transition-state theory on rev-vdW-DF2//r²SCAN+rVV10 run on hydroxylated m-ZrO2(-111), bridging OH coverage 4.5 nm⁻², reaction C6H11* + H2 → C6H12 + H* at a full inhibitor layer of 3-hexyne (bound by hexyne + H* → C6H11*; 3.0 per nm²), lateral cell area 1.33 nm², under 10 Pa of gas (remark: r2SCAN+rVV10 missed its lab check on layers' densities and losses; the adsorbed and transition states count from slightly different forms of the surface; the reference surface relaxed to a lower form; with estimated vibrations) finished: log10(k/s⁻¹) from the adsorbed state at 250 °C = -13.4
PBEsol on HSE06 geometries run on bixbyite In2O3, F_i–F_i center, charge -1, spin 1/2, about C1 symmetry, nucleus: O with 4 In at 2.13 to 2.20 Å, 2.67 Å from the atom with the most spin finished: Fermi contact hyperfine coupling a_iso of ¹⁷O = -4.42 MHz, ¹⁷O dipolar hyperfine coupling T (A∥ = a_iso + 2T) = -15.2 MHz, nuclear quadrupole coupling constant of ¹⁷O = 0.49 MHz, N↑ − N↓ in the atom's Voronoi cell = 0.093 electrons
PBEsol ΔSCF on r²SCAN+rVV10 geometries run on clean Si(100)-p(2×2) with buckled dimers, O atom (bonded to C, and to Si of the surface; O-C 1.20 Å, O-surface Si 1.95 Å) of intact adsorbed Mo(CO)6, surface coverage 0.85 nm⁻² (remark: not checked against measurements; at best metastable, as a reacted form is lower; less sure, as electrons probably drifted into a level that the hole pulls down) finished: core-level O 1s binding-energy shift (relative to O bonded to C in gaseous hexacarbonylmolybdenum) = -1.12 eV
optB88-vdW//rev-vdW-DF2 run on Co(CH3NC(CH3)NCH2)(Me-amd) adsorbed on Co/Si-terminated CoSi(100), Me-amd: N,N'-dimethylacetamidinate (remark: the same calculation in rev-vdW-DF2 missed its lab check; some starts fell apart, so it may be short-lived) finished: formation energy referenced to solid Co and gas-phase CH4, NH3 and H2 = 5.96 eV
DFT (LDA) run on polar orthorhombic HfO2 (space group 29) with cation-site Sr at 3.12% and compensating O vacancies on 1.56% of the O sublattice, (111) layer under equibiaxial strain of 0%, one Hf31SrO63 special quasi-random cell, domain-wall-free switching through Pbcm with oxygen displaced across the cation layers (remark: not checked against measurements) finished: energy barrier to polarisation reversal, ΔEb = 158.9 meV per formula unit, E_reversed − E_initial (dopants fixed in place) = -0.2 meV per formula unit, Psp (half the switching charge along c) = 65.4 μC cm⁻²
ωB97M-V//ωB97X-D3(BJ) run on gaseous TeCl(NMe2), name: chloro(dimethylamido)tellurium finished: Te 5p contribution to the orbital occupied by the extra electron at the optimized anion geometry = 67 %, N 2p contribution to the orbital occupied by the extra electron at the optimized anion geometry = 18 %, Cl 3p contribution to the orbital occupied by the extra electron at the optimized anion geometry = 9 %, √⟨r²⟩ of the excess-electron orbital at the anion's equilibrium structure = 2.0 Å
r²SCAN+rVV10 run on a single Cu adatom at an A step (with a square microfacet), with Ge in every second site of its edge, of Cu(111) (remark: the added element's arrangement is assumed) finished: relative energy of the lower-edge step site (terrace = 0) = -0.676 eV
RPBE//r²SCAN+rVV10 run on α-AlF3(11-20), reaction Al(hfac)2* + F* + Hhfac(g) → Al(hfac)3* + HF(g) at a top Al atom (originally bonded to 5 F), simulation cell with a 1.39 nm² cross-section parallel to the surface (remark: not checked against measurements; a state may be metastable) finished: reaction energy of the ligand's uptake = 3.22 eV
PBEsol ΔSCF on r²SCAN+rVV10 geometries run on bare non-crystalline InGaZnO4, C atom (in C4H10Al; bonded to 3 H and C; C-C 1.53 Å) of reacted AlEt3 (split into C4H10Al (on O) and C2H5 (on Ga)), surface coverage 0.86 nm⁻² (remark: not checked against measurements; one small patch, and a learned potential made the glass; other products may be lower) finished: C 1s core-level shift with respect to C bound to 3 H and one C in gas-phase triethylaluminum = -0.78 eV
B3LYP-D4/C-PCM run on fourth transition state in the aqueous cleavage of the Si-O bond of SiF3-OSiH3 (a cluster model of SiO2) by F⁻, 3 further explicit waters, etchant at 1 mol/L, associative path; at this point: Si-O breaks finished: internuclear distance of the scissile Si–O bond to the leaving group = 2.832 Å, imag. freq. (abs. value) = 63 cm^-1
DD-r²SCAN run on wurtzite AlN [P63mc, no. 186], Ca_Al, spin-polarized, total moment 1 μB at charge state 0 and 0 μB at charge state -1 finished: ε(0/-) − Ev = 1.56 eV, Ec − ε(0/-) = 5.09 eV
DFT (r2SCAN) run on Si dangling-bond defect of the Si_2O≡Si type near the interface of HfSiO4 on Si(001), 0.6 Å into the Si from interface 2, the lower (001) face of Si against HfSiO4, Fermi level at the VBM of Si, against H2 molecules (remark: one site in one model; not checked against measurements) finished: E_f from the H-passivated site, q = +1 = 1.08 eV, E_f from the H-passivated site, q = 0 = 1.17 eV
PBEsol on rescaled r²SCAN geometries run on cubic NiAl [Pm-3m, no. 221], free-standing 1.82 nm thick (110) film, thickness of 9 atomic planes (remark: not checked against measurements) finished: excess energy with respect to bulk at 0 K = 0.146 eV/atom, surface excess energy based on nominal area at 0 K = 1.81 J/m^2
PBEsol on HSE06 geometries run on monoclinic HfO2, Mo_i, charge +1, spin 1/2, about C1 symmetry, nucleus: Hf with 7 O at 2.04 to 2.26 Å, 4.93 Å from the atom with the most spin finished: N↑ − N↓ in the atom's Voronoi cell = 0.007 electrons
HSE06 (relaxed in HSE06) run on F on O's site in amorphous In-Ga oxide (In:Ga = 1:1), mean over sites (remark: a learned potential made the glass; not checked against measurements; the sites that gave a value needn't be typical) finished: reaction energy for filling the oxygen vacancy with ½F2 (charge state 0 → +1, Fermi level at the CBM, negative if favorable) = -4.22 eV, reaction energy for filling the oxygen vacancy with ½F2 (charge state +2 → +1, Fermi level at the CBM, negative if favorable) = -4.44 eV
hybrid DFT (HSE06) run on diamond (C), Ru_C, spin-polarized, total moment 0 μB at charge state 0 and 1 μB at charge state -1 (remark: such values missed their lab check) finished: emission FWHM at 0 K for hole capture in charge state -1 = 0.26 eV
ωB97M-V/SMD//B3LYP-D4 run on the aqueous cleavage of the Si-C bond of Si(OH)3-CH=CH2 (a cluster model of a low-k film, as made or after a plasma) by acid hydrolysis with H3O⁺, 3 further explicit waters, etchant at 1 mol/L, direct path with no adduct (remark: this method missed its lab check; the change with temperature is unreliable; probably too high, as the hydronium must stay beside the bond) finished: activation free energy at 80 °C (largest rise from the reactants or any earlier minimum) = 150.5 kJ mol⁻¹, common logarithm of the transition-state theory (TST) rate per bond per second in 1 molar etchant at 80 °C = -9.4, activation free energy at 160 °C (largest rise from the reactants or any earlier minimum) = 166.6 kJ mol⁻¹, common logarithm of the transition-state theory (TST) rate per bond per second in 1 molar etchant at 160 °C = -7.1
scalar-relativistic PBE0 run on isolated Cl⁰–Ca⁰ atom pair, lowest electronic state found, relative to the separated-atom limit (remark: not checked against measurements) finished: interaction potential at an internuclear distance of 1 Å = 84.33 eV, interaction potential at an internuclear distance of 1.1 Å = 56.16 eV, interaction potential at an internuclear distance of 1.2 Å = 38.71 eV, interaction potential at an internuclear distance of 1.3 Å = 27.06 eV, interaction potential at an internuclear distance of 1.4 Å = 17.78 eV, interaction potential at an internuclear distance of 1.5 Å = 11.05 eV
hybrid DFT (HSE06) run on beta-Si3N4, O_N–C_N center, most stable geometry for each charge state (remark: the pair may not be bound; the supercell may bias an open shell's anisotropy; not checked against measurements) finished: lowest principal value of the defect elastic dipole, q = +1, Fermi energy at the valence-band maximum (expansion positive) = 2.0 eV, middle eigenvalue of the elastic dipole tensor, charge state +1, EF at the valence band maximum (positive for lattice expansion) = 5.1 eV, highest principal component of the elastic dipole tensor, P_max (charge state +1, Fermi level at the valence band maximum, positive for expansion of the host) = 5.7 eV
HSE06 on r²SCAN+rVV10 geometries run on monoclinic (P21/c) HfO2 with Ce on 6.25% of the cation sites, clamped to the polar phase's (001) plane at -2% biaxial strain, in its own lowest orientation, one quasi-random Hf30Ce2O64 cell (remark: not checked against measurements) finished: highest occupied state relative to that of the polar Pca2_1 film (anion alignment) = -0.09 eV, anion-aligned conduction band edge, with the polar Pca21 film's conduction band edge as zero = 0.08 eV
r²SCAN+rVV10 run on rutile-type TiO2 with 1 Al and 1 V substituted on the Ti sublattice per 8-formula-unit cell, most stable of the configurations tested, unstressed, P1 space group (remark: not checked against measurements) finished: maximum displacement of oxygen atoms from their ideal sites = 0.10 Å
B3LYP-D4/C-PCM run on first transition state in the aqueous cleavage of the Si-O bond of Si(OH)3-OPO(OH)2 (a cluster model of phosphosilicate glass) by OH⁻, 3 further explicit waters, etchant at 1 mol/L, associative path; at this point: Si-O forms and H transfer finished: internuclear distance of the scissile Si–O bond to the leaving group = 1.707 Å, imag. freq. (abs. value) = 632 cm^-1, internuclear distance of the nascent Si–O bond = 1.862 Å, attack angle relative to the bond to the leaving group = 89 deg
r²SCAN with spin–orbit coupling run on hexagonal CaNi2Si [P63/mmc, no. 194] (remark: not checked against measurements) finished: product of bulk resistivity and electron mean free path for current along a, with constant mean free path = 7.49 ×10⁻¹⁶ Ω m², product of bulk resistivity and electron mean free path for current along c, with constant mean free path = 36.1 ×10⁻¹⁶ Ω m², (ρ₀λ)_avg, average over transport directions, constant mean free path = 10.2 ×10⁻¹⁶ Ω m²
ωB97M-V//r²SCAN+rVV10 run on pristine rutile TiO2(110), ligand transfer O* + SOCl2 → O-SOCl* + Cl*, which hands Cl to a top Ti atom (originally bonded to 5 O), simulation cell with a 1.15 nm² cross-section parallel to the surface (remark: not checked against measurements; sensitive to the slab's thickness) finished: pre-reaction adsorption energy, negative for a bound state = -1.10 eV, ΔE_rxn (separated reactants → product) = -2.32 eV
B3LYP-D4/C-PCM run on the third transition state in the aqueous cleavage of the W-O bond of WO2(OH)-OWO2OH (a cluster model of WO3) by Cl⁻, 3 further explicit waters, etchant at 1 mol/L, a path on which the metal first binds the new group; at this point: W-O breaks finished: internuclear distance of the scissile W–O bond to the leaving group = 3.210 Å, imag. freq. (abs. value) = 94 cm^-1
scalar-relativistic MP2 run on isolated K⁰–Tl⁰ atom pair, lowest-lying state found, central collision (b = 0), energy in the centre-of-mass frame (remark: not checked against measurements; lacks spin-orbit coupling, which matters here) finished: classical turning point at 1 eV = 2.454 Å, classical turning point at 3 eV = 2.158 Å, classical turning point at 10 eV = 1.805 Å, classical turning point at 30 eV = 1.479 Å, classical turning point at 100 eV = 1.148 Å
DFT (r2SCAN) run on cubic Ge [Fd-3m, no. 227], Si on Ge's site at the 90° Shockley partial, Burgers vector 1/6⟨112⟩, line along ⟨110⟩, glide plane (111), core structure: glide set, with the double-period reconstruction, one defect per 16.1 Å of line (remark: this method missed its lab check in Si) finished: dislocation binding energy of the defect with charge 0, positive if attractive = 0.08 eV
PBE0-D3(BJ)//ωB97X-D3(BJ) run on gaseous CrCp, name: (cyclopentadienyl)chromium (remark: not checked against measurements) finished: vertical electron affinity = 0.86 eV, EA (adiabatic) = 0.94 eV, negative-ion vertical detachment energy = 1.06 eV
rev-vdW-DF2//r²SCAN+rVV10 run on initially clean w-ZnO(10-10) after exchanging 8.9 O per nm² for 2 F each, removal of one surface atom as ZnF2(g), simulation cell with a 1.34 nm² cross-section parallel to the surface (remark: not checked against measurements; an upper bound) finished: removal energy of the most easily removed site found, with surface species providing any ligands = 3.07 eV
HSE06 on r²SCAN+rVV10 geometries run on anatase TiO2 with 1 S for O in 8 formula units, stress-free, space group P1 (remark: not checked against measurements; functionals give different space groups) finished: computed VBM–CBM gap = 2.80 eV
PBE0-D3(BJ) on r²SCAN+rVV10 geometries run on ZrSiO4 glass, reaction Zr-O + H2O → Zr-OH + H-O of one molecule with one Zr-O bond, one scissile bond of 2.07 Å selected for a low-lying transition state, with 5 O around the target Zr and 3 Zr around the leaving O, whose other bonds are at 99° and 155° to it (remark: the same calculation in r2SCAN+rVV10 missed its lab check on reaction energies; a learned potential made the glass; other bonds change too; the search is unsure in glasses with a metal; the attacked bond doesn't fully break) finished: reaction energy relative to the gas-phase molecule and the pristine glass (negative = exothermic) = -1.12 eV
scalar-relativistic PBE0 run on isolated Co⁰–Hf⁰ atom pair, lowest-lying state found, central collision (b = 0), energy in the centre-of-mass frame (remark: not checked against measurements) finished: classical turning point at 300 eV = 0.838 Å, classical turning point at 1000 eV = 0.636 Å, classical turning point at 3000 eV = 0.4626 Å